Computed values

[r²SCAN+rVV10] Sr4Bi2O [I4mm]: ⟨q_Bader⟩(Sr) = 1.40 e, ⟨q_Bader⟩(Bi) = -2.02 e, ⟨q_Bader⟩(O) = -1.55 e
[r²SCAN+rVV10] As₂CeCs₂O₆ [C2/m]: ⟨q_Bader⟩(Cs) = 0.85 e, ⟨q_Bader⟩(Ce) = 2.43 e, ⟨q_Bader⟩(As) = 1.71 e, ⟨q_Bader⟩(O) = -1.26 e
[r²SCAN+U+rVV10] Br₉Cr₂In₃ [P3m1]: ⟨q_Bader⟩(In) = 0.77 e, ⟨q_Bader⟩(Cr) = 1.47 e, ⟨q_Bader⟩(Br) = -0.58 e
[r2SCAN] hexagonal diamond Sn [P63/mmc]: ⟨q_Bader⟩(Sn) = 0.00 e
[r²SCAN+U+rVV10] Br₇STi₃ [P3m1]: ⟨q_Bader⟩(Ti) = 1.78 e, ⟨q_Bader⟩(S) = -1.05 e, ⟨q_Bader⟩(Br) = -0.61 e
[r2SCAN] DyTc2 [P63/mmc]: ⟨q_Bader⟩(Dy) = 1.41 e, ⟨q_Bader⟩(Tc) = -0.71 e
[r2SCAN] Fe2Rh3Ir5 [C2/m]: ⟨q_Bader⟩(Fe) = 0.76 e, ⟨q_Bader⟩(Rh) = -0.07 e, ⟨q_Bader⟩(Ir) = -0.26 e
[r²SCAN+rVV10] Ba₂Sb₂Sr [P2₁/c]: ⟨q_Bader⟩(Ba) = 1.30 e, ⟨q_Bader⟩(Sr) = 1.32 e, ⟨q_Bader⟩(Sb) = -1.96 e
[r²SCAN+rVV10] C8H6Br2Cu2N4 [P21/c]: ⟨q_Bader⟩(Cu) = 0.72 e, ⟨q_Bader⟩(C) = 0.28 e, ⟨q_Bader⟩(N) = -0.76 e, ⟨q_Bader⟩(H) = 0.11 e, ⟨q_Bader⟩(Br) = -0.63 e
[r2SCAN] Ba₂In₄Sr₃ [P3̄m1]: ⟨q_Bader⟩(Ba) = 1.04 e, ⟨q_Bader⟩(Sr) = 1.24 e, ⟨q_Bader⟩(In) = -1.45 e
[r2SCAN] La₃N₄Th [Cmmm]: ⟨q_Bader⟩(La) = 1.72 e, ⟨q_Bader⟩(Th) = 2.24 e, ⟨q_Bader⟩(N) = -1.85 e
[r2SCAN] CoNi2Sn4 [R-3m]: ⟨q_Bader⟩(Co) = -0.18 e, ⟨q_Bader⟩(Ni) = -0.52 e, ⟨q_Bader⟩(Sn) = 0.30 e
[r2SCAN] Au₂F₇Na [C2/c]: ⟨q_Bader⟩(Na) = 0.92 e, ⟨q_Bader⟩(Au) = 1.55 e, ⟨q_Bader⟩(F) = -0.58 e
[r²SCAN+U] CoO₈P₂SrZn [P1̄]: ⟨q_Bader⟩(Sr) = 1.71 e, ⟨q_Bader⟩(Zn) = 1.41 e, ⟨q_Bader⟩(Co) = 1.45 e, ⟨q_Bader⟩(P) = 3.87 e, ⟨q_Bader⟩(O) = -1.54 e
[r2SCAN] Au₂Ca₂Mg₃ [C2/m]: ⟨q_Bader⟩(Ca) = 1.35 e, ⟨q_Bader⟩(Mg) = 1.07 e, ⟨q_Bader⟩(Au) = -2.96 e
[r2SCAN] As₄Co₃IrLa₂ [P4̄m2]: ⟨q_Bader⟩(La) = 1.55 e, ⟨q_Bader⟩(Co) = -0.04 e, ⟨q_Bader⟩(Ir) = -0.81 e, ⟨q_Bader⟩(As) = -0.54 e
[r²SCAN+rVV10] C₁₅H₁₈N₄O₂ [P1̄]: ⟨q_Bader⟩(C) = 0.32 e, ⟨q_Bader⟩(H) = 0.17 e, ⟨q_Bader⟩(O) = -1.27 e, ⟨q_Bader⟩(N) = -1.31 e
[r²SCAN+rVV10] F₁₂PdSb₂ [P1̄]: ⟨q_Bader⟩(Pd) = 1.28 e, ⟨q_Bader⟩(Sb) = 3.38 e, ⟨q_Bader⟩(F) = -0.67 e
[r2SCAN] Hf₆Ir₅Ru [P2/m]: ⟨q_Bader⟩(Hf) = 1.72 e, ⟨q_Bader⟩(Ru) = -1.23 e, ⟨q_Bader⟩(Ir) = -1.82 e
[r2SCAN] B₂BaCo₂ [I4/mmm]: ⟨q_Bader⟩(Ba) = 1.22 e, ⟨q_Bader⟩(Co) = -0.08 e, ⟨q_Bader⟩(B) = -0.53 e
[r2SCAN] Co₉YZr₂ [R3̄m]: ⟨q_Bader⟩(Y) = 1.64 e, ⟨q_Bader⟩(Zr) = 1.45 e, ⟨q_Bader⟩(Co) = -0.50 e
[r2SCAN] Bi₂LaRh₃ [P2₁/m]: ⟨q_Bader⟩(La) = 1.48 e, ⟨q_Bader⟩(Rh) = -0.61 e, ⟨q_Bader⟩(Bi) = 0.18 e
[r2SCAN] Y3MgFe8 [R3m]: ⟨q_Bader⟩(Y) = 1.42 e, ⟨q_Bader⟩(Mg) = 1.49 e, ⟨q_Bader⟩(Fe) = -0.72 e
[r2SCAN] Mo₆S₈Sb [R3̄]: ⟨q_Bader⟩(Mo) = 1.00 e, ⟨q_Bader⟩(Sb) = 1.19 e, ⟨q_Bader⟩(S) = -0.90 e
[r2SCAN] GeIn₂Sr [P2₁/m]: ⟨q_Bader⟩(Sr) = 1.39 e, ⟨q_Bader⟩(In) = -0.26 e, ⟨q_Bader⟩(Ge) = -0.86 e
[r²SCAN+rVV10] MgSbSn [Cm]: ⟨q_Bader⟩(Mg) = 1.53 e, ⟨q_Bader⟩(Sn) = 0.11 e, ⟨q_Bader⟩(Sb) = -1.65 e
[r2SCAN] Al₃Au₃Sr [P2₁/m]: ⟨q_Bader⟩(Sr) = 1.45 e, ⟨q_Bader⟩(Au) = -2.09 e, ⟨q_Bader⟩(Al) = 1.60 e
[r2SCAN] Cu₂MgSe₄Sn [I4̄]: ⟨q_Bader⟩(Cu) = 0.43 e, ⟨q_Bader⟩(Mg) = 1.64 e, ⟨q_Bader⟩(Sn) = 1.22 e, ⟨q_Bader⟩(Se) = -0.93 e
[r2SCAN] AlLaSe₂ [Pm]: ⟨q_Bader⟩(La) = 1.67 e, ⟨q_Bader⟩(Al) = 1.12 e, ⟨q_Bader⟩(Se) = -1.39 e
[r2SCAN] IrPdAs [P4/nmm]: ⟨q_Bader⟩(Ir) = -0.32 e, ⟨q_Bader⟩(Pd) = 0.03 e, ⟨q_Bader⟩(As) = 0.29 e
[r2SCAN] CuLa₃Si₂ [Pnma]: ⟨q_Bader⟩(La) = 1.27 e, ⟨q_Bader⟩(Cu) = -0.62 e, ⟨q_Bader⟩(Si) = -1.60 e
[r2SCAN] BiLiO₄Pt₂ [P4/nmm]: ⟨q_Bader⟩(Li) = 0.89 e, ⟨q_Bader⟩(Bi) = 1.70 e, ⟨q_Bader⟩(Pt) = 0.82 e, ⟨q_Bader⟩(O) = -1.06 e